r2SCAN run on tetragonal CaMo (space group No. 129) finished: formation energy = 0.33 eV per atom
r2SCAN run on rhombohedral Au2C9Ta11 (space group No. 166) finished: formation energy = -0.62 eV per atom
r2SCAN run on cubic AlMn8Nb3Sn3Ta (space group No. 221) finished: formation energy = -0.13 eV per atom
r2SCAN run on α-Zr (space group P63/mmc), no spin finished: formation energy = 0.01 eV per atom